| Formula | Symmetry | Case | Theory | Result |
|---|---|---|---|---|
| ordered In₀.₅Al₀.₂₅Ga₀.₂₅S₀.₅Te₀.₂₅Se₀.₂₅ | Pm | - | DFT (PBEsol) | ΔHf -0.5 eV/atom |
| SnSO | P2₁2₁2 | at the lattice parameters of PbSO | rVV10 | softest optical mode frequency at q = 0 (negative if unstable) 46.33 1/cm |
| Ca₂LaNbO₆ | I4/m | - | r2SCAN+D3(BJ)-ATM | maximum phonon frequency at Γ (simulation cell) 813.1 1/cm |
| SnTiSe₂Te₂ | P2/m | - | r2SCAN+rVV10 | ΔHf -0.6 eV/atom |